| Crystal | Symmetry | Theory | Result |
|---|---|---|---|
| monoclinic Th2FeS5 | C2/c | r²SCAN | average atomic basin volume of iron from Bader analysis 11.1 Å3; average atomic basin volume of thorium from Bader analysis 19.8 Å3; average atomic basin volume of sulfur from Bader analysis 24.5 Å3 |
| tetragonal GaRhV2 | I4/mmm | r²SCAN | average atomic basin volume of vanadium from Bader analysis 11.5 Å3; average atomic basin volume of rhodium from Bader analysis 17.1 Å3; average atomic basin volume of gallium from Bader analysis 13.6 Å3 |
| monoclinic NpSc3S6 | P21/m | r²SCAN | average atomic basin volume of scandium from Bader analysis 10.3 Å3; average atomic basin volume of neptunium from Bader analysis 19.7 Å3; average atomic basin volume of sulfur from Bader analysis 26.1 Å3 |
| tetragonal SnCuSbO6 | P42nm | r²SCAN | average atomic basin volume of copper from Bader analysis 7.7 Å3; average atomic basin volume of tin from Bader analysis 9.7 Å3; average atomic basin volume of antimony from Bader analysis 9.0 Å3; average atomic basin volume of oxygen from Bader analysis 12.3 Å3 |
| L21 InAg2Nd | - | r²SCAN | average atomic basin volume of neodymium from Bader analysis 19.8 Å3; average atomic basin volume of silver from Bader analysis 22.8 Å3; average atomic basin volume of indium from Bader analysis 23.6 Å3 |
| orthorhombic V2NiSe5 | Cmcm | r2SCAN+rVV10 | average atomic basin volume of nickel from Bader analysis 11.8 Å3; average atomic basin volume of vanadium from Bader analysis 9.5 Å3; average atomic basin volume of selenium from Bader analysis 26.2 Å3 |
| orthorhombic NiMnAs2 | Pmn21 | r²SCAN | average atomic basin volume of manganese from Bader analysis 10.8 Å3; average atomic basin volume of nickel from Bader analysis 11.6 Å3; average atomic basin volume of arsenic from Bader analysis 19.7 Å3 |
| Mg2Rh2Ge | Immm | r²SCAN | average atomic basin volume of magnesium from Bader analysis 6.2 Å3; average atomic basin volume of rhodium from Bader analysis 26.7 Å3; average atomic basin volume of germanium from Bader analysis 18.2 Å3 |
| Ir2Ga | P2/m | r²SCAN | average atomic basin volume of iridium from Bader analysis 16.2 Å3; average atomic basin volume of gallium from Bader analysis 9.8 Å3 |
| RbCr(SeO4)2 | P-3 | r²SCAN | average atomic basin volume of rubidium from Bader analysis 27.2 Å3; average atomic basin volume of chromium from Bader analysis 7.6 Å3; average atomic basin volume of selenium from Bader analysis 8.3 Å3; average atomic basin volume of oxygen from Bader analysis 15.8 Å3 |
| monoclinic In5Ag6Mg | C2/m | r²SCAN | average atomic basin volume of magnesium from Bader analysis 6.7 Å3; average atomic basin volume of silver from Bader analysis 21.2 Å3; average atomic basin volume of indium from Bader analysis 21.7 Å3 |
| tetragonal InPd12Mn3 | P4/mmm | r²SCAN | average atomic basin volume of manganese from Bader analysis 10.9 Å3; average atomic basin volume of palladium from Bader analysis 16.3 Å3; average atomic basin volume of indium from Bader analysis 14.5 Å3 |
| Ba2MgPtO6 | Fm-3m | r²SCAN | average atomic basin volume of barium from Bader analysis 21.0 Å3; average atomic basin volume of magnesium from Bader analysis 4.6 Å3; average atomic basin volume of platinum from Bader analysis 10.8 Å3; average atomic basin volume of oxygen from Bader analysis 12.5 Å3 |
| trigonal AlAcTeO6 | P-31c | r²SCAN | average atomic basin volume of aluminum from Bader analysis 3.2 Å3; average atomic basin volume of actinium from Bader analysis 22.4 Å3; average atomic basin volume of tellurium from Bader analysis 8.4 Å3; average atomic basin volume of oxygen from Bader analysis 14.6 Å3 |
| monoclinic AlRb3F6 | C2/m | r²SCAN | average atomic basin volume of rubidium from Bader analysis 25.4 Å3; average atomic basin volume of aluminum from Bader analysis 3.0 Å3; average atomic basin volume of fluorine from Bader analysis 15.7 Å3 |
| orthorhombic Sn3AgSr | Cmcm | r²SCAN | average atomic basin volume of strontium from Bader analysis 22.4 Å3; average atomic basin volume of silver from Bader analysis 26.2 Å3; average atomic basin volume of tin from Bader analysis 31.0 Å3 |
| monoclinic PtNaF5 | C2/c | r²SCAN | average atomic basin volume of sodium from Bader analysis 8.3 Å3; average atomic basin volume of platinum from Bader analysis 12.6 Å3; average atomic basin volume of fluorine from Bader analysis 15.9 Å3 |
| monoclinic CuYTe2 | P2/m | r2SCAN+rVV10 | average atomic basin volume of yttrium from Bader analysis 16.2 Å3; average atomic basin volume of copper from Bader analysis 15.8 Å3; average atomic basin volume of tellurium from Bader analysis 39.0 Å3 |
| Ti2PdZn8 | C2/m | r²SCAN | average atomic basin volume of titanium from Bader analysis 12.0 Å3; average atomic basin volume of palladium from Bader analysis 17.8 Å3; average atomic basin volume of zinc from Bader analysis 14.7 Å3 |
| rhombohedral Pd7Sr2 | R-3m | r²SCAN | average atomic basin volume of strontium from Bader analysis 17.8 Å3; average atomic basin volume of palladium from Bader analysis 19.5 Å3 |
| hexagonal ZnRhSc | P-62m | r²SCAN | average atomic basin volume of scandium from Bader analysis 10.8 Å3; average atomic basin volume of rhodium from Bader analysis 22.4 Å3; average atomic basin volume of zinc from Bader analysis 15.6 Å3 |
| monoclinic barium monofluorophosphate (BaPO3F) | P21/c | r²SCAN | average atomic basin volume of barium from Bader analysis 23.9 Å3; average atomic basin volume of phosphorus from Bader analysis 2.9 Å3; average atomic basin volume of oxygen from Bader analysis 16.3 Å3; average atomic basin volume of fluorine from Bader analysis 14.4 Å3 |
| LaZn3In | Cmme | r²SCAN | average atomic basin volume of lanthanum from Bader analysis 23.9 Å3; average atomic basin volume of zinc from Bader analysis 18.9 Å3; average atomic basin volume of indium from Bader analysis 24.5 Å3 |
| monoclinic CsCO2F | P21/m | r²SCAN | average atomic basin volume of cesium from Bader analysis 36.9 Å3; average atomic basin volume of carbon from Bader analysis 3.7 Å3; average atomic basin volume of oxygen from Bader analysis 19.3 Å3; average atomic basin volume of fluorine from Bader analysis 17.0 Å3 |
| monoclinic TaMnCa2O6 | P21/m | r2SCAN+U | average atomic basin volume of calcium from Bader analysis 11.4 Å3; average atomic basin volume of manganese from Bader analysis 8.1 Å3; average atomic basin volume of tantalum from Bader analysis 8.8 Å3; average atomic basin volume of oxygen from Bader analysis 13.0 Å3 |
| cubic InNaK2H6 | Fm-3m | r²SCAN | average atomic basin volume of potassium from Bader analysis 21.1 Å3; average atomic basin volume of sodium from Bader analysis 9.4 Å3; average atomic basin volume of indium from Bader analysis 17.2 Å3; average atomic basin volume of hydrogen from Bader analysis 13.1 Å3 |
| orthorhombic K3Ga2P3O12 | Pna21 | r²SCAN | average atomic basin volume of potassium from Bader analysis 20.6 Å3; average atomic basin volume of gallium from Bader analysis 8.7 Å3; average atomic basin volume of phosphorus from Bader analysis 2.9 Å3; average atomic basin volume of oxygen from Bader analysis 17.9 Å3 |
| tetragonal Ag5MgY2 | I4/mmm | r²SCAN | average atomic basin volume of yttrium from Bader analysis 16.6 Å3; average atomic basin volume of magnesium from Bader analysis 7.0 Å3; average atomic basin volume of silver from Bader analysis 25.2 Å3 |
| tetragonal WTaCaO6 | P42nm | r2SCAN+U | average atomic basin volume of calcium from Bader analysis 11.3 Å3; average atomic basin volume of tantalum from Bader analysis 9.2 Å3; average atomic basin volume of tungsten from Bader analysis 9.9 Å3; average atomic basin volume of oxygen from Bader analysis 13.6 Å3 |
| C3H3NOS2 | P21/c | r2SCAN+rVV10 | average atomic basin volume of carbon from Bader analysis 7.9 Å3; average atomic basin volume of hydrogen from Bader analysis 4.6 Å3; average atomic basin volume of oxygen from Bader analysis 17.7 Å3; average atomic basin volume of nitrogen from Bader analysis 13.8 Å3; average atomic basin volume of sulfur from Bader analysis 28.4 Å3 |
| tetragonal Cu2TiHf3 | P4mm | r²SCAN | average atomic basin volume of hafnium from Bader analysis 18.3 Å3; average atomic basin volume of titanium from Bader analysis 12.6 Å3; average atomic basin volume of copper from Bader analysis 18.7 Å3 |
| tetragonal IrMnSrP2 | I-4m2 | r²SCAN | average atomic basin volume of strontium from Bader analysis 18.6 Å3; average atomic basin volume of manganese from Bader analysis 11.1 Å3; average atomic basin volume of iridium from Bader analysis 20.7 Å3; average atomic basin volume of phosphorus from Bader analysis 21.2 Å3 |